{"compound": "gaseous Fe(acac)3", "system": "name: tris(acetylacetonato)iron", "method": "ωB97M-V//ωB97X-D3(BJ)", "remark": "a ground state's spin is unsure; spin-contaminated", "E(cation//cation) − E(cation//neutral) [eV]": -0.43}
{"compound": "gaseous NbF5(NMe3)", "system": "name: pentafluoro(trimethylamine)niobium", "method": "ωB97M-V//ωB97X-D3(BJ)", "cation relaxation energy, E(relaxed) − E(at neutral geometry), for a cation in loosely bound fragments [eV]": -2.27, "anion relaxation energy (E_relaxed − E_neutral geometry) [eV]": -0.73}